* RhB (P63/mmc), (10-12) surface: r²SCAN CO adsorption energy (r2SCAN) -1.476 eV
* Tm3Pt4 (R-3), (0001) surface, slab: large: r²SCAN CO adsorption energy (r2SCAN) -1.936 eV
* gamma-AlTi (#123), (110)-oriented surface: r²SCAN CO adsorption energy (r2SCAN) -2.255 eV
* C2HfNb (#166), (10-14)-oriented surface: r²SCAN CO adsorption energy (r2SCAN) -0.796 eV
* Al5Ti3 (#47), (112)-oriented surface: r²SCAN CO adsorption energy (r2SCAN) -2.108 eV
* C49 Si2Ti: r²SCAN (remark: −1.02 eV on another face) CO adsorption energy (r2SCAN) -1.40 eV
* Ga5Ni2Sr (#71), (100)-oriented surface, slab: large: r²SCAN CO adsorption energy (r2SCAN) -1.656 eV
* CGaHfNb (#186), (0001)-oriented surface, slab: large: r²SCAN CO adsorption energy (r2SCAN) -3.026 eV
* MnPt6Ta (#123), (112)-oriented surface: r²SCAN CO adsorption energy (r2SCAN) -1.96 eV, Ead of C using r²SCAN 1.83 eV, r2SCAN adsorption energy of C relative to that of CO 3.79 eV
* L12 Pt3Sn (#221), (111)-oriented surface: r²SCAN CO adsorption energy (r2SCAN) -1.945 eV
* HfGeSe (P4/nmm), (001) surface, slab: large: r²SCAN CO adsorption energy (r2SCAN) -0.528 eV
* CuGa5Ti4 (#83): r²SCAN CO adsorption energy (r2SCAN) -1.963 eV